DFT results

We ran ωB97M-V/SMD//B3LYP-D4 with no outer waters on [MoCl2(OH)4]²⁻(aq) (octahedral, spin multiplicity 3) and found that its HOMO energy is -8.099 eV, its LUMO energy (may be a diffuse state) is 0.529 eV, its continuum solvation energy is -828.1 kJ/mol and its dipole moment (about the center of mass) is 0.01 D.
When Fe migration by the vacancy mechanism in Al3Sc (space group Pm-3m) (on Al's site, paired with a vacancy of Al) is calculated with RPBE on r2SCAN geometries (remark: not checked against measurements), the solute-vacancy binding energy (positive if they attract) is -0.07 eV.
We ran r2SCAN molecular dynamics on one impact of a neutral 14 eV Ar atom on graphite (0001) (incident angle 60° (0° = normal), undeflected path 1.80 Å from one C and 0.95 Å from a second, both in the top layer, sample at 0 K, depths referenced to the topmost host atom, negative outward) (remark: one trajectory, not a mean) and found that its gain in potential energy (at 49.2 fs) is 2.98 eV, its gain in potential energy (at 51.1 fs) is 3.03 eV, its gain in potential energy (at 70.2 fs) is 2.60 eV, its gain in potential energy (at 89.4 fs) is 2.30 eV, its gain in potential energy (at 108.4 fs) is 2.54 eV and its gain in potential energy (at 127.5 fs) is 2.30 eV.
When an O atom (bonded to 1 In, 1 Ga and 2 Zn; 3.23 Å from the defect) at interstitial H (charge -1; as a hydroxyl; nearest metals Zn at 2.3 Å, In at 2.4 Å, Zn at 2.4 Å, Zn at 2.5 Å and Zn at 2.8 Å) in InGaZnO4 in the amorphous state is calculated with r2SCAN meta-GGA (remark: such values missed their lab check; a learned potential made the glass; it may ionize in a larger cell; metals trap two of the electrons, and in HSE06 such forms are almost never as stable as charge +1; includes a lasting rearrangement of the glass), the quadrupole coupling C_Q of ¹⁷O is 2.73 MHz and the field-gradient asymmetry η is 0.62.
We ran transition-state theory on PBE0-D3(BJ) on the gas-phase reaction SiH2(NEt2)2 + H2O → SiH2(NEt2)(OH) + HNEt2 (remark: not checked against measurements; the barrier from the reactants' complex may be much higher) and found that its log10 of the rate per molecule in s⁻¹ under 100 Pa of the co-reactant (200 °C) is -5.2, its log10 of the rate per molecule in s⁻¹ under 100 Pa of the co-reactant (300 °C) is -4.0 and its log10 of the rate per molecule in s⁻¹ under 100 Pa of the co-reactant (400 °C) is -3.2.
We ran r2SCAN meta-GGA on a C DB backed by three Si atoms near the interface of SiO2 with the polar faces of 4H-SiC, interface model 3 (0.8 Å into the 4H-SiC from interface 2, the C face, (000-1), of 4H-SiC against SiO2, total charge 0, reaction: C• + H2 → C-H + H) (remark: one path at one site in one model; the same calculation in HSE06 missed its lab check) and found that its energy of the initial state relative to the neutral dangling bond alone and H2 in the gas is 0.78 eV, its energy of the transition state relative to the neutral dangling bond alone and H2 in the gas is 0.84 eV, its energy of the final state relative to the neutral dangling bond alone and H2 in the gas is 0.67 eV and its reaction energy from separated reactants to separated products is 0.35 eV.
When the band of the symmetric Si-H stretch of SiH2 bonded to C and Ge (one mode per cell) at the reacting site after the step SiH3CH3(g) → SiH2CH3* + H* (at neighbouring atoms of two dimers in one row (bare Si and bare Ge)) on clean Si(001)-(2×1) surface (cell area 2.4 nm²) is calculated with r2SCAN+rVV10 (remark: not checked against measurements; this method's intensities are noisy on Si and Ge, and weak ones by twofold or more; the product may have lower forms), the infrared intensity (per cell, field normal to the surface) is 33 km/mol.
We ran DD-RSH-CAM on palladium at an interstitial site in cubic Y2O3 (remark: a lower state may be missing; less sure for a partly filled d or f shell; the host's gap may be too wide; this method missed its lab check) and found that its transition level above valence band (+2/+1) is 3.06 eV, its transition level below conduction band (+2/+1) is 4.02 eV, its transition level above valence band (+1/0) is 4.14 eV, its transition level below conduction band (+1/0) is 2.94 eV, its transition level above valence band (0/-2) is 5.99 eV and its transition level below conduction band (0/-2) is 1.10 eV.
When *CNH2 → *CNH + *H on Mo3Si(110) (Si-terminated) is calculated with RPBE//rev-vdW-DF2, the activation barrier from the adsorbed reactant is 1.13 eV.
We ran LAK on r2SCAN geometries on a Ga atom (bonded to 4 O; 3.17 Å from the defect) at an O vacancy (charge +2; the missing O was bonded to 2 Ga and 1 Zn; nearest metals Zn at 2.6 Å, Ga at 2.9 Å, Ga at 3.0 Å, Ga at 3.1 Å and Ga at 3.2 Å) in non-crystalline Ga-Zn oxide of metal composition Ga:Zn = 2:1 (remark: such values missed their lab check; a learned potential made the glass) and found that its quadrupole coupling C_Q of ⁷¹Ga is 14.4 MHz.
We ran r2SCAN-D4//ωB97X-D3(BJ) on the gas-phase ion-pair formation e⁻ + Sc(OMe) → Sc⁺ + OCH3⁻ + e⁻ (remark: not checked against measurements; an electronic state is unsure) and found that its thermochemical threshold energy at 0 K is 9.34 eV.
When 6-atom Ag cluster supported on α-cristobalite SiO2(101) with a single-silanol density of 4.9 nm⁻² (most stable structure located, not reacted with the substrate) is calculated with HSE06+D3(BJ)//r2SCAN+rVV10 (remark: the same calculation in r2SCAN+rVV10 missed its lab check), the binding energy per atom against isolated adatoms (positive if bound) is 1.32 eV, the binding energy per atom against free atoms (positive if bound) is 1.62 eV and the energy to split into adsorbed clusters of 4 and 2 atoms is 1.63 eV.